Computed values

1. Mn6MgInC2 [Fm-3m]: PET-OMat-S (machine-learned potential) transverse elastic wave velocity in the polycrystal 3.070 km/s, elastic-constant Debye temperature TD 444.4 K
2. SnGeSi [No. 156], (11-20) surface, H-terminated 6.2 Å slab: GGA-PBEsol calculated lowest direct band-gap energy E_dir 1.373 eV
3. MoWO6 [No. 31]: r2SCAN meta-GGA (remark: doubtful: it includes the strain energy of another functional's geometry) ΔHf -2.15 eV per atom
4. NiCoMn [No. 156], (11-20) surface, 3.6 Å thick film: MEAM (force field) surface energy γ 1.83 J m⁻²
5. Hf4S4Te3Se [No. 1]: PBE+D3(BJ) (remark: doubtful: it relaxed to a cell whose proportions differ from the given one's by over 8%) energy of mixing ΔE_mix (reference states: HfSSe and HfSTe, both in space group C2/m) 4.671 meV per atom
6. GaIn3Te4 [No. 121], (100) surface, 12.4 Å thick film: GGA-PBEsol electron affinity (EA) 4.62 eV
7. AlGa2P3 [No. 44], (100) surface, 7.7 Å thick film: SCAN (remark: doubtful: it includes the strain energy of another functional's geometry) surface energy γ 0.96 J m⁻²
8. Ga3Al2PSb2As2 [Cm]: PBE+D3 (remark: doubtful: it includes the strain energy of another functional's geometry) energy of mixing ΔE_mix (reference states: Ga3Al2PAs4 and Ga3Al2PSb4, both in space group Cm) 12.62 meV per atom
9. SnMg2S3 [No. 164]: r²SCAN+D3(BJ) average volume per atom 19.7 Å³ per atom
10. YSeH [No. 187], (11-20) surface, 9.5 Å thick film: LAK electron affinity (EA) 2.97 eV
11. GaCu2ScO4 [No. 164], (11-20) surface, 6.2 Å thick film: MACE-MPA-0 (machine-learned potential) surface energy γ 0.83 J m⁻²
12. δ-WN, Nb_W center, substituted fraction x = 1/18: GGA-PBE (remark: doubtful: it includes the strain energy of another functional's geometry) ΔE_sub -2.36 eV
13. PbSnMg4O8 [No. 216]: SevenNet-l3i5 (machine-learned potential) bulk modulus 121 GPa
14. NiPtTi2Si4 [No. 6], Bi_Si center (site 2 of 4), x_Bi = 12.5%: GGA-PBE density of states within about 0.4 eV of the Fermi energy 0.635 states/eV per atom
15. Co [Fm-3m], (001) surface, 19.1 Å film: r2SCAN meta-GGA work function φ 4.39 eV; vs experiment: Co (fcc, Fm-3m): work function 5 eV
16. A15 Nb3Ge, neutral H_i center, 32-atom supercell: WC (remark: doubtful) density of states within about 0.4 eV of the Fermi energy 0.939 states/eV per atom
17. InAlO3 [R32]: GGA-PBEsol bulk modulus 201 GPa
18. Cu2SrSb2 [No. 129], (100) surface, 6.8 Å thick film: r²SCAN+D4 (remark: doubtful) density of states within about 0.2 eV of the Fermi energy 0.362 states/eV per atom
19. Ta5NbN6 [P-62m]: GGA-PBE calculated bandgap 0.00 eV
20. GaInSe2 [No. 123], Si_Ga center, x_Si = 25%: GGA-PBEsol a-axis length 3.989 Å, cell parameter along the c axis 5.614 Å, doped-site bond distance d_avg, averaged over the 6 nearest neighbours 2.738 Å, change in average atomic volume -0.007 %
21. InP, (110) surface slab, ca. 13 Å thick, outermost phosphorus exchanged for nitrogen: HSE06@PBE electron affinity (EA) 5.09 eV
22. Mo6BaS8 [No. 148], neutral V_S center (4-fold site), 30-site supercell, all Δμ = 0 relative to the elemental phases: PET-OMAD-S (machine-learned potential) energy of formation 3.39 eV
23. K3SbSe4 [No. 161], P_Se center (4-fold site), substituted fraction x = 1/16: GGA-PBEsol a-axis length 11.46 Å, cell parameter along the c axis 13.26 Å, mean distance between the dopant and the closest atom 2.444 Å, change in average atomic volume -0.394 %
24. wurtzite AlSb [No. 186], (10-10) surface, 7.5 Å thick film: SCAN electron affinity (EA) 3.83 eV; vs experiment: AlSb (cubic, F-43m): electron affinity 3.6 eV